Task: estimate the HSE06 hybrid DFT result for Sc3Mn2Zn (space group P4/mmm).
Answer: theoretical energy gap 0.0 eV

Q: What does evGW0@PBEsol give for YLiSSe (space group R3m)?
A: The theoretical energy gap is 3.1 eV.

Q: What does rVV10 give for W3TeSe8 (space group R-3m)?
A: The theoretical energy gap is 0.0 eV.

Q: What does r2SCAN meta-GGA give for Zn4Sr3 (space group Immm)?
A: The theoretical energy gap is 0.0 eV.

Q: What does HSEsol give for Al2Ga2BP5 (space group R3m) (+1.5% biaxial strain in the (10-10) plane, other dimensions held)?
A: The theoretical energy gap is 1.5 eV.

Task: estimate the HSE06 hybrid DFT result for Ta5V (space group Cmmm) (+0.75% biaxial strain in the (010) plane).
Answer: theoretical energy gap 0.0 eV

Q: What does HSE06 hybrid DFT give for InAgSr (space group Imm2) (-2.25% biaxial strain in the (001) plane, other dimensions held)?
A: The theoretical energy gap is 0.0 eV.

Task: estimate the PBEsol+D3(BJ) result for BiLaCs2S4 (space group P2/m) (on the lattice of Cs2LaBiSe4).
Answer: theoretical energy gap 1.8 eV

Task: estimate the HSE12s+SOC result for Co6TiTa (space group P4/mmm).
Answer: theoretical energy gap 0.0 eV

Task: estimate the DSH result for PoAlGaS4 (space group I-4).
Answer: theoretical energy gap 2.9 eV

Task: estimate the HSE06+D3 result for AsSeCl (space group P3m1) (at 1 GPa).
Answer: theoretical energy gap 1.7 eV

Q: What does rVV10 give for InSbGeTe4 (space group R3m) (+1% biaxial strain in the (0001) plane) (remark: doubtful: the gap is so narrow that the bands may be crossed or inverted)?
A: The theoretical energy gap is 0.0 eV.

Q: What does DFT-LDA give for AlB2N3 (space group Cm) (at 10 GPa)?
A: The theoretical energy gap is 2.5 eV.

Q: What does DFT-LDA give for MgGePAs (space group I212121)?
A: The theoretical energy gap is 1.2 eV.

Task: estimate the RS-DDH result for ZnSr2Te2F2 (space group P-4m2).
Answer: theoretical energy gap 3.0 eV

Q: What does HSE06 hybrid DFT give for calcium ferrate(IV) (CaFeO3) (space group Pm-3m) (on the lattice of BaFeO3)?
A: The theoretical energy gap is 0.0 eV.